| compound | symmetry | system | method | lattice parameter along the a axis [Å] | cell length b [Å] | c [Å] | mass density [g/cm3] | ⟨d_NN⟩ [Å] | shortest bond length from As to its first coordination sphere [Å] |
|---|---|---|---|---|---|---|---|---|---|
| Nb2AsP | Cm | +1.5% uniaxial strain along [001] | r2SCAN | 12.07 | 3.383 | 10.32 | 7.196 | 2.567 | 2.596 |